Computed values

Compound & System & Functional & Remark & Result \\
\hline
amorphous In-Ga oxide (In:Ga = 1:1) & O atom (of a hydroxyl; neighbours In at 2.11 Å (which has 5 O), In at 2.12 Å (6 O); H at 0.973 Å; 0.97 Å from the defect) at interstitial H (charge +1; as a hydroxyl; nearest metals In at 2.7 Å, In at 2.7 Å, In at 2.8 Å, Ga at 3.0 Å and Ga at 3.4 Å), 1 eV broadening, energy scale calibrated to ZnO's measured peak & r2SCAN with a full core hole & not checked against measurements; a learned potential made the glass & oxygen K-edge photoabsorption cross section at peak 1 of 2 0.70 Mb; O K-edge absorption cross section at the 2nd of 2 peaks 1.10 Mb \\
amorphous InGaZnO_x (In/Ga/Zn molar ratio 1/4/1) & O atom (neighbours Ga at 1.85 Å (which has 4 O), In at 2.06 Å (4 O), Zn at 2.06 Å (4 O); 3.37 Å from the defect) at an O vacancy (charge +2; the missing O was bonded to 1 In, 1 Ga and 1 Zn; nearest metals Ga at 2.0 Å, Zn at 2.3 Å, In at 2.8 Å, Ga at 3.1 Å and Zn at 3.1 Å), broadened by 1 eV, energy scale aligned to the experimental peak of ZnO & r2SCAN with half a core hole & not checked against measurements; a learned potential made the glass; includes a lasting rearrangement of the glass & oxygen K-edge photoabsorption cross section at peak 1 of 3 1.06 Mb; O K-edge absorption cross section at the 2nd of 3 peaks 0.96 Mb; O K-edge XANES peak cross-section (peak 3 of 3) 0.60 Mb \\